DFT results

Au₂K₃CsSb₂ [Pm, monoclinic] by r2SCAN meta-GGA => mean distance from Sb to its 2 nearest neighbours 2.660 Å